Calculated properties

## amorphous InGaZnO$_{4}$ with a low mass density of 5.53 g cm⁻³, O atom (neighbours In at 2.08 Å (which has 5 O), In at 2.12 Å (5 O), In at 2.33 Å (6 O), In at 2.34 Å (6 O)), pristine structure from quench run 1
LAK ΔSCF on r2SCAN geometries results
remark: not checked against measurements; a learned potential made the glass
O 1s chemical shift in binding energy, referenced to the average of all O sites in the defect-free film: 0.03 eV

## hydroxylated α-cristobalite SiO$_{2}$(101) (single silanols, 4.9 OH/nm²), O atom (in C2H6InO3; bonded to C and O) of the adsorbed product of the step O-InMe2* + O3 → O-InMe(CH2-OOOH)* (earlier: InMe3 binds at O-H and loses Me as CH4), coverage 0.61 × 10¹⁴ cm⁻²
r2SCAN ΔSCF on r2SCAN+rVV10 geometries results
remark: not checked against measurements; the product may have lower forms
O 1s binding energy shift relative to O bonded to O in gas-phase O$_{3}$: -2.59 eV
initial-state (IS) contribution to the O 1s core-electron binding energy (CEBE) shift from O bound to another O atom in gaseous O$_{3}$: -0.92 eV
final-state effect on the oxygen 1s core-level shift from oxygen bonded to another O atom in an isolated O$_{3}$ molecule: -1.67 eV